DFT results

Calculations on a magnesium substitutional on silicon complexed with a vacancy on the oxygen sublattice in quartz (SiO₂) [P3₂21] (charge -1, spin 1/2, about C1 symmetry, nucleus: O with 2 Si at 1.62 Å, 1.62 Å from the atom with the most spin) with hybrid DFT (HSE06) yield a smallest-magnitude principal value of the ¹⁷O hyperfine tensor of -74.6 MHz, an intermediate-magnitude principal value of the ¹⁷O hyperfine tensor of -75.5 MHz, a largest-magnitude principal value of the ¹⁷O hyperfine tensor of -95.2 MHz and a core contribution to the ¹⁷O Fermi contact term of 3.59 MHz.
With hybrid DFT (HSE06), we obtain for a lanthanum substitutional on hafnium complexed with a vacancy on the oxygen sublattice in monoclinic HfO₂ (charge -2, spin 1/2, on the O site with 3 Hf at a mean 2.08 Å, about C1 symmetry, nucleus: O with 3 Hf at 2.05 to 2.10 Å, 3.7 Å from the atom with the most spin) a smallest-magnitude principal value of the ¹⁷O hyperfine tensor of -16.6 MHz, an intermediate-magnitude principal value of the ¹⁷O hyperfine tensor of -17.1 MHz, a largest-magnitude principal value of the ¹⁷O hyperfine tensor of -28.6 MHz and a core contribution to the ¹⁷O Fermi contact term of 2.69 MHz.
With hybrid DFT (HSE06), we obtain for interstitial Cu in α-Al2O3 [R-3c] (charge 0, spin 1/2, about C1 symmetry, nucleus: O with 4 Al at 1.80 to 2.21 Å and 1 Cu at 2.22 Å, 2.21 Å from the atom with the most spin) (remark: this charge is never the stable one) a smallest-magnitude principal value of the ¹⁷O hyperfine tensor of -163 MHz, an intermediate-magnitude principal value of the ¹⁷O hyperfine tensor of -163 MHz, a largest-magnitude principal value of the ¹⁷O hyperfine tensor of -209 MHz and a core contribution to the ¹⁷O Fermi contact term of 9.83 MHz.